{"compound": "NbOBrF", "space_group": "No. 5", "method": "r2SCAN+rVV10", "average volume per atom [Å^3/atom]": 19}
{"compound": "Li₄SrP₂", "space_group": "No. 166", "method": "r2SCAN meta-GGA", "shear modulus [GPa]": 38, "elastic modulus (E) [GPa]": 89}